Simulation summary

[HSE06] monoclinic hafnium oxide in P21/c, No. 14, N-on-O substitution paired with a Si-on-Hf substitution (N(O)–Si(Hf)), charge +2, spin 1/2, on the O site with 3 Hf at a mean 2.08 Å, about C1 symmetry, nucleus: Hf with 7 O at 2.03 to 2.28 Å, 4.37 Å from the atom with the most spin (remark: the isotropic part lacks core polarization): ¹⁷⁷Hf HFC principal value Aii (lowest in magnitude) = 4.86 MHz, principal component of A(¹⁷⁷Hf) with the second-largest magnitude = 4.95 MHz, ¹⁷⁷Hf principal hyperfine coupling constant (largest in magnitude) = 6.68 MHz